First-principles data

We ran HSE06 on NaLuSe2 (space group R-3m) (cell parameters taken from NaGdSe2) and found that its calculated VBM–CBM gap is 3.06 eV.

When SnGeSi6 (space group I-4) is calculated with r2SCAN, the calculated VBM–CBM gap is 0.70 eV.

When TiPt2S3Se3 (space group P3m1) (+1.6% (0001) biaxial strain) is calculated with HSE06+D3, the calculated VBM–CBM gap is 0.68 eV.

When C2H2Cl4 (space group P21/c) (at 2 GPa) is calculated with evGW0@r2SCAN, the calculated VBM–CBM gap is 8.47 eV.

When C14H24N2NiO15P4 (space group C2/c) (-2% (001) biaxial strain) is calculated with N12-SX, the calculated VBM–CBM gap is 4.09 eV.

We ran r2SCAN+D3(BJ) on 3R-MoS2 (+6.75% [11-20]/[0001] shear strain) and found that its calculated VBM–CBM gap is 0.98 eV.

When Mg3Pd4Ga2 (space group P-3m1) (-2.4% biaxial strain in the (0001) plane) is calculated with HSE06, the calculated VBM–CBM gap is 0.00 eV.

When VTe2 (space group R3m) (pressurized to 0.5 GPa) is calculated with rev-vdW-DF2, the calculated VBM–CBM gap is 0.00 eV.

When CsTaAs2O8 (space group C2/m) (-1% (010) biaxial strain) is calculated with LC-ωPBE, the calculated VBM–CBM gap is 10.75 eV.

We ran r2SCAN on KCdFBrCl (space group Cm) and found that its calculated VBM–CBM gap is 4.04 eV.

When In2AlPAs2 (space group P3m1) (pressurized to 3 GPa) is calculated with HSE06, the calculated VBM–CBM gap is 1.44 eV.

We ran TASK on Ca2LuAgTe4 (space group P2/m) and found that its calculated VBM–CBM gap is 1.47 eV.

We ran HSE06 on Zr3Pd4In2 (space group P-3m1) (pressurized to 9 GPa) and found that its calculated VBM–CBM gap is 0.00 eV.

We ran PBEsol on Ru3Pt2Ag (space group Cm) (-1% (001) biaxial strain) and found that its calculated VBM–CBM gap is 0.00 eV.

When Ba2UZnO6 (space group Fm-3m) (+1.5% biaxial strain in the (001) plane) is calculated with HISS, the calculated VBM–CBM gap is 4.45 eV.

When Mg6S2SeTe3 (space group P3m1) is calculated with evGW0@r2SCAN, the calculated VBM–CBM gap is 3.29 eV.

When TiPt2S2Se4 (space group P3m1) (cell parameters taken from HfPt2S2Se4) is calculated with r2SCAN+rVV10 (remark: doubtful: the gap is so narrow that the bands may be crossed or inverted), the calculated VBM–CBM gap is 0.14 eV.

We ran r2SCAN on ScRh4In3 (space group Pmmm) (+3% uniaxial strain along [010], other dimensions held) and found that its calculated VBM–CBM gap is 0.00 eV.

We ran PBEsol on InBi (space group P4/nmm) ([110] axis strained uniaxially by +1%) and found that its calculated VBM–CBM gap is 0.00 eV.

When AuGeSb (space group P213) is calculated with PBEsol, the calculated VBM–CBM gap is 0.00 eV.

When W3N (space group P6322) is calculated with vdW-DF3-opt2, the calculated VBM–CBM gap is 0.00 eV.

When Sc2TeSe (space group P4/mmm) is calculated with HSE06, the calculated VBM–CBM gap is 0.00 eV.

We ran HSE12s on Sr3Ir7Cu2 (space group R-3m) (pressurized to 2.5 GPa) and found that its calculated VBM–CBM gap is 0.00 eV.

When Pb2CdSnTe4 (space group R3m) is calculated with PBEsol (remark: doubtful: the gap is so narrow that the bands may be crossed or inverted), the calculated VBM–CBM gap is 0.11 eV.

When Bi2AsTe (space group R-3m) is calculated with LDA, the calculated VBM–CBM gap is 0.00 eV.

When NaSr2Fe2N3 (space group C2/c) (under uniaxial strain of -4.5% in the [100] direction, other dimensions fixed) is calculated with HSE06, the calculated VBM–CBM gap is 1.68 eV.

When In7N2PAs4 (space group Imm2) is calculated with optPBE-vdW, the calculated VBM–CBM gap is 0.00 eV.

When BaNiGa2 (space group Cmcm) (+1.12% [001]/[010] shear strain) is calculated with HSE06, the calculated VBM–CBM gap is 0.00 eV.

When SrPtP6 (space group C2/m) is calculated with sX-LDA, the calculated VBM–CBM gap is 0.39 eV.

When CuAl8 (space group I4/mmm) (+2% biaxial strain in the (001) plane, other dimensions held) is calculated with r2SCAN+rVV10, the calculated VBM–CBM gap is 0.00 eV.

We ran rev-vdW-DF2 on TaS2 (space group R-3m) (-2% uniaxial strain along [0001]) and found that its calculated VBM–CBM gap is 0.00 eV.

When CS2 (space group P42/mnm) (pressurized to 6 GPa) is calculated with HSE06+D3, the calculated VBM–CBM gap is 2.59 eV.